DFT results

1. amorphous indium gallium oxide with an atomic In:Ga ratio of 1:2, O atom (bonded to 2 In and 1 Ga; 3.69 Å from the defect) at interstitial H (charge -1; as a hydroxyl; nearest metals Ga at 2.3 Å, Ga at 2.5 Å, Ga at 2.5 Å, Ga at 2.6 Å and In at 3.0 Å): r2SCAN (remark: not checked against measurements; a learned potential made the glass; metals trap two of the electrons, and in HSE06 such forms are almost never as stable as charge +1; includes a lasting rearrangement of the glass; without the cell's charged background, about 0.2 eV higher per unit of positive charge; with the core hole its sign may differ) initial-state O 1s binding-energy shift (relative to its element's mean in the defect-free film) -0.23 eV, initial-state O 1s binding-energy shift (relative to the same atom without the defect) 0.23 eV
2. cubic platinum dialuminide in Fm-3m, freestanding 0.76-nm-diameter nanowire oriented along the [110] direction, 11 atoms per repeat, as Al7Pt4: r2SCAN (remark: magnetic here, unlike the bulk, perhaps spuriously) mean change in bond length on relaxing from the ideal cut -3.2 %, largest distance between nuclei across the wire 7.1 Å
3. an As vacancy near the interface of pseudomorphic In0.5Al0.5As on In0.5Ga0.5As(001), 5.1 Å into the In0.5Al0.5As from interface 1, at a site bonded to 2 Al + 2 In: HISS (remark: one site in one model; one charge is only metastable; the defect moves or rebonds away from this site; includes a wider rearrangement of the stack; not converged with the cell's size; the same calculation in HSE06 missed its lab check) transition level above valence band of In0.5Ga0.5As (-2/-3) 1.28 eV
4. HfZrO4 in Pc, Ta on Hf's site next to a vacancy of O, polar orthorhombic phase, Hf and Zr in alternate (001) planes, charge 0, spin 1/2, on the O site with 2 Hf and 2 Zr at a mean 2.19 Å, about C1 symmetry, nucleus: Zr with 6 O at 2.07 to 2.21 Å, 3.32 Å from the atom with the most spin: DD-PBE0 on HSE06 geometries (remark: hardly checked against measurements for such a metal; the isotropic part is numerically unsure by about 3 MHz; the isotropic part lacks core polarization) isotropic ⁹¹Zr hyperfine coupling a 11.4 MHz
5. α-cristobalite SiO2(101) with 4.9 single silanols per nm², gain peak (mostly the rock of CH3 bonded to N) in the infrared difference spectrum (after less before, reacting groups only, field normal to the surface, 20 cm-1 line width) of the step Zr-O-H* + Hf(NMe2)4 → Zr-O-Hf(NMe2)3* + HNMe2 (earlier: ZrCl4 binds at O-H and loses Cl as HCl, then H2O replaces the grafted group's Cl with OH, releasing HCl (three times)), 1.6 nm² cell: r²SCAN+rVV10 (remark: not checked against measurements; the product may have lower forms) infrared intensity gained (per cell, as that of one line of the same height) 35 km/mol
6. the reaction Al(CH3)2Cl* → Al(CH3)2* + Cl* on Al-terminated RuAl(100) precovered with 16.7 O per nm², 1.07 nm² cell: optB88-vdW//rev-vdW-DF2 (remark: the same calculation in rev-vdW-DF2 missed its lab check on clean surfaces' barriers; the surface itself rearranges; the layer rearranges into a lower form than its reference; it may split as it lands; the layer has a lower arrangement that the search missed; counts from the reactant's rearranged layer) activation barrier from the adsorbed reactant 0.23 eV
7. Cu(acac)2 + SiH2Cl2 → Cu(SiHCl2)(acac) + Hacac (gas-phase silylation), Hacac: acetylacetone (enol), acac: acetylacetonate: ωB97M-V//ωB97X-D3(BJ) Eckart tunneling factor at the highest transition state (100 °C) 3.4, Eckart tunneling factor at the highest transition state (200 °C) 2.1, Eckart tunneling factor at the highest transition state (300 °C) 1.7, Eckart tunneling factor at the highest transition state (400 °C) 1.4
8. HfO2 in Pca21, N on O's site next to interstitial H, charge -1, spin 1/2, on the O site with 3 Hf at a mean 2.10 Å, about C1 symmetry, nucleus: Hf with 6 O at 2.03 to 2.25 Å and 1 N at 2.17 Å, 3.53 Å from the atom with the most spin: r²SCAN on HSE06 geometries (remark: hardly checked against measurements for such a metal; this charge is never the stable one; the electron may be partly the host's own; the orbital term is left out, and may be large; the isotropic part lacks core polarization) isotropic ¹⁷⁷Hf hyperfine coupling a 15.5 MHz, axial ¹⁷⁷Hf hyperfine coupling b (A∥ = a + 2b) 0.37 MHz
9. near-interfacial P atom occupying one Si site in a stack of SiO2 on the polar planes of 4H-SiC, 0.8 Å into the 4H-SiC from interface 1, the Si face, (0001), of 4H-SiC against SiO2: r2SCAN (remark: one site in one model; a metastable level in HSE06; the same calculation in HSE06 missed its lab check) transition level above valence band of 4H-SiC (+1/0) 2.60 eV, transition level above valence band of 4H-SiC (0/-1) 2.07 eV
10. aluminium nitride, Ir_Al, net spin 1 μB at charge -3 and 0 μB at charge -4: HISS (remark: an unsure charge correction; such values missed their lab check) emission width at 0 K (hole capture at charge -4) 0.48 eV
11. single H trapped at an O vacancy in amorphous In–Si–O with an In:Si cation ratio of 14:1: r2SCAN (remark: a learned potential made the glass; not checked against measurements) standard deviation over sites of the reaction energy per H of filling the vacancy from H2 gas (charge +2 when empty and +1 when filled, Fermi level at the conduction band minimum) 0.27 eV
12. bond cleavage in adsorbed CH3C(CH2)CH3 yielding CH3C(CH)CH3* + H* on the Mo/Si termination of tetragonal MoSi2(110): harmonic transition-state theory on optB88-vdW//rev-vdW-DF2 (remark: the same calculation in rev-vdW-DF2 missed its lab check on barriers) log10 of the forward rate constant in s⁻¹ (200 °C) 8.1, log10 of the forward rate constant in s⁻¹ (300 °C) 9.1, log10 of the forward rate constant in s⁻¹ (400 °C) 9.7, log10 of the backward rate constant in s⁻¹ (300 °C, per site at unit coverages) 8.7, log10 of the reaction probability per collision from the gas (300 °C) -0.4
13. Ge dangling bond (backed by three O) with added OH near the interface of nitrided GeO2 on Ge(001), 5.1 Å into the amorphous GeO2 from interface 1: HSE06 (remark: one site in one model) net spin moment (charge state 0) 0.00 μB
14. 4H-carborundum, S_Si, 4H polytype, charge 0, Cs symmetry, local vibrational mode: the highest of 4 found about its light atoms, mostly of atoms other than the defect's S, in a phonon gap: r2SCAN (remark: its lab check passed, but had no case like this) isotope shift of the harmonic wavenumber (³⁴S in place of ³²S at the defect's S) -0.7 cm-1
15. aqueous cleavage of the Ge-O bond of Ge(GeH3)2(OH)-OGeH3 (a cluster model of germanium's native oxide) by HF with H3O⁺, 3 further explicit waters, etchant at 1 mol/L, its parts already together, direct path with no adduct: ωB97M-V/SMD//B3LYP-D4 (remark: this method missed its lab check; a lower path may exist) Gibbs energy barrier at 25 °C (largest rise from the reactants or any minimum reached first, even off the path) 15.4 kJ/mol, log10 of the Eyring rate per bond in s⁻¹ (25 °C, 1 mol/L of preassociated etchant) 10.1
16. ligand-loss step in which adsorbed Cu(CH3C(CH2)CH3) sheds its CH3C(CH2)CH3 ligand, which stays adsorbed, leaving Cu*, on η2-CuAl(001) terminated by both Al and Cu (axes b < c < a): RPBE//rev-vdW-DF2 activation barrier from the adsorbed reactant 1.03 eV